amorphous indium-zinc oxide (2:1 In:Zn), In atom (bonded to 6 O; 2.96 Å from the defect) at interstitial H (charge +1; as a hydroxyl; nearest metals Zn at 2.4 Å, In at 2.6 Å, In at 2.8 Å, In at 2.9 Å and In at 3.0 Å) | HSE06 on r²SCAN geometries (remark: such values missed their lab check, which had only other elements; a learned potential made the glass; the structure isn't a minimum in HSE06) | ¹¹⁵In NQCC (C_Q): -227 MHz
amorphous 10:1:1 indium-gallium-zinc oxide, In atom (bonded to 5 O at 2.07 to 2.22 Å), quenched structure 5, no defects | LAK on r²SCAN geometries (remark: such values missed their lab check, which had only other elements; a learned potential made the glass) | ¹¹⁵In NQCC (C_Q): 169 MHz